Simulation summary

LiPN2 (I-42d)
functional: PBEsol
C13: 117.0 GPa
C33: 204.7 GPa
C44: 154.1 GPa
Voigt-Reuss-Hill Poisson ratio ν_VRH: 0.211
longitudinal sound velocity v_l (polycrystalline): 9.570 km/s
transverse sound velocity v_t of the polycrystalline aggregate: 5.794 km/s